Computed values

formula; system; method; remark; result
a-In–Ga–Zn–O with cation ratio In:Ga:Zn = 4:2:3; "metal with a share of the trapped electrons at interstitial H (charge -1; with two electrons trapped on metals)"; r2SCAN; "such values missed their lab check, which had only other elements; a learned potential made the glass; most sites may ionize in a larger cell; some sites include a lasting rearrangement of the glass; most sites are probably less stable than at charge +1"; "30-site mean of the magnitude of C_Q = eQV_zz/h for In-115 where the atom in question is In 261 MHz; smallest absolute ¹¹⁵In quadrupole coupling constant C_Q among 30 sites where the atom is In 74 MHz; unsigned quadrupolar coupling C_Q of the ¹¹⁵In nucleus, greatest value among 30 sites where the species is In 418 MHz; ¹¹⁵In NQCC (C_Q) magnitude scatter (1σ, N = 30 In sites) 94 MHz; average absolute ¹¹⁵In quadrupole coupling constant C_Q for the 9 sites where In is bonded to 3 O 324 MHz; average absolute ¹¹⁵In quadrupole coupling constant C_Q for the 16 sites where In is bonded to 4 O 266 MHz"
amorphous In-Zn oxide (In:Zn = 2:1); metal with a share of the trapped electrons at an O vacancy (charge 0); r2SCAN; "such values missed their lab check, which had only other elements; a learned potential made the glass; some sites may ionize in a larger cell; some sites aren't minima in HSE06; some sites include a lasting rearrangement of the glass"; average absolute ¹¹⁵In quadrupole coupling constant C_Q for the 3 sites where In is bonded to 5 O 128 MHz
a-In–Ga–Zn–O with cation ratio In:Ga:Zn = 3:1:2; metal atom (of those within 4 Å) whose 1s level changes most at interstitial H (charge +1); LAK on r2SCAN geometries; "such values missed their lab check, which had only other elements; a learned potential made the glass; some sites aren't minima in HSE06; some sites include a lasting rearrangement of the glass"; "11-site mean of the magnitude of C_Q = eQV_zz/h for In-115 where the atom in question is In 233 MHz; smallest absolute ¹¹⁵In quadrupole coupling constant C_Q among 11 sites where the atom is In 118 MHz; unsigned quadrupolar coupling C_Q of the ¹¹⁵In nucleus, greatest value among 11 sites where the species is In 325 MHz; ¹¹⁵In NQCC (C_Q) magnitude scatter (1σ, N = 11 In sites) 73 MHz; average absolute ¹¹⁵In quadrupole coupling constant C_Q for the 5 sites where In is bonded to 5 O 250 MHz"
amorphous In-Ga-Zn oxide (In:Ga:Zn = 4:1:1); "metal with a share of the trapped electrons at an O vacancy holding one H (charge -1; with two electrons trapped on metals)"; HSE06 on r2SCAN geometries; "such values missed their lab check, which had only other elements; a learned potential made the glass; most sites may ionize in a larger cell; some sites aren't minima in HSE06; some sites include a lasting rearrangement of the glass; most sites are probably less stable than at charge +1"; "mean magnitude of the nuclear quadrupole coupling constant C_Q of ¹¹⁵In over the 4 sites bonded to 4 O and 1 H 202 MHz; average absolute ¹¹⁵In quadrupole coupling constant C_Q for the 4 sites where In is bonded to 5 O 213 MHz"
amorphous In-Ga oxide (In:Ga = 1:5); metal atom (of those within 4 Å) whose 1s level changes most at interstitial H (charge +1); LAK on r2SCAN geometries; "such values missed their lab check, which had only other elements; a learned potential made the glass; some sites include a lasting rearrangement of the glass"; "8-site mean of the magnitude of C_Q = eQV_zz/h for In-115 where the atom in question is In 245 MHz; smallest absolute ¹¹⁵In quadrupole coupling constant C_Q among 8 sites where the atom is In 188 MHz; unsigned quadrupolar coupling C_Q of the ¹¹⁵In nucleus, greatest value among 8 sites where the species is In 355 MHz; ¹¹⁵In NQCC (C_Q) magnitude scatter (1σ, N = 8 In sites) 55 MHz; average absolute ¹¹⁵In quadrupole coupling constant C_Q for the 3 sites where In is bonded to 5 O 223 MHz; average absolute ¹¹⁵In quadrupole coupling constant C_Q for the 5 sites where In is bonded to 6 O 258 MHz"
indium zinc oxide (amorphous, 1 In per 3 Zn); "metal with a share of the trapped electrons at an O vacancy holding one H (charge -1; with two electrons trapped on metals)"; LAK on r2SCAN geometries; "such values missed their lab check, which had only other elements; a learned potential made the glass; most sites may ionize in a larger cell; some sites aren't minima in HSE06; some sites include a lasting rearrangement of the glass; most sites are probably less stable than at charge +1"; "21-site mean of the magnitude of C_Q = eQV_zz/h for In-115 where the atom in question is In 253 MHz; smallest absolute ¹¹⁵In quadrupole coupling constant C_Q among 21 sites where the atom is In 79 MHz; unsigned quadrupolar coupling C_Q of the ¹¹⁵In nucleus, greatest value among 21 sites where the species is In 441 MHz; ¹¹⁵In NQCC (C_Q) magnitude scatter (1σ, N = 21 In sites) 84 MHz; average absolute ¹¹⁵In quadrupole coupling constant C_Q for the 3 sites where In is bonded to 3 O 412 MHz; average absolute ¹¹⁵In quadrupole coupling constant C_Q for the 11 sites where In is bonded to 4 O 224 MHz"
amorphous In2O3; nearest metal to an H on metal at interstitial H (charge -1); LAK on r2SCAN geometries; "such values missed their lab check, which had only other elements; a learned potential made the glass; some sites aren't minima in HSE06; some sites include a lasting rearrangement of the glass; most sites probably have a lower form"; "28-site mean of the magnitude of C_Q = eQV_zz/h for In-115 where the atom in question is In 219 MHz; smallest absolute ¹¹⁵In quadrupole coupling constant C_Q among 28 sites where the atom is In 78 MHz; unsigned quadrupolar coupling C_Q of the ¹¹⁵In nucleus, greatest value among 28 sites where the species is In 473 MHz; ¹¹⁵In NQCC (C_Q) magnitude scatter (1σ, N = 28 In sites) 85 MHz; mean magnitude of the nuclear quadrupole coupling constant C_Q of ¹¹⁵In over the 8 sites bonded to 4 O and 1 H 206 MHz; mean magnitude of the nuclear quadrupole coupling constant C_Q of ¹¹⁵In over the 16 sites bonded to 5 O and 1 H 232 MHz"
amorphous In-Zn oxide (In:Zn = 1:5); "metal with a share of the trapped electrons at interstitial H (charge -1; with two electrons trapped on metals)"; r2SCAN; "such values missed their lab check, which had only other elements; a learned potential made the glass; most sites may ionize in a larger cell; most sites include a lasting rearrangement of the glass; most sites are probably less stable than at charge +1"; "14-site mean of the magnitude of C_Q = eQV_zz/h for In-115 where the atom in question is In 262 MHz; smallest absolute ¹¹⁵In quadrupole coupling constant C_Q among 14 sites where the atom is In 115 MHz; unsigned quadrupolar coupling C_Q of the ¹¹⁵In nucleus, greatest value among 14 sites where the species is In 408 MHz; ¹¹⁵In NQCC (C_Q) magnitude scatter (1σ, N = 14 In sites) 98 MHz; average absolute ¹¹⁵In quadrupole coupling constant C_Q for the 7 sites where In is bonded to 3 O 322 MHz; average absolute ¹¹⁵In quadrupole coupling constant C_Q for the 6 sites where In is bonded to 4 O 198 MHz"
a-In–Ga–Zn–O with cation ratio In:Ga:Zn = 2:1:3; nearest metal to an H on metal at an O vacancy holding two H (charge +2); LAK on r2SCAN geometries; "such values missed their lab check, which had only other elements; a learned potential made the glass; some sites include a lasting rearrangement of the glass"; "4-site mean of the magnitude of C_Q = eQV_zz/h for In-115 where the atom in question is In 297 MHz; smallest absolute ¹¹⁵In quadrupole coupling constant C_Q among 4 sites where the atom is In 200 MHz; unsigned quadrupolar coupling C_Q of the ¹¹⁵In nucleus, greatest value among 4 sites where the species is In 446 MHz; ¹¹⁵In NQCC (C_Q) magnitude scatter (1σ, N = 4 In sites) 105 MHz"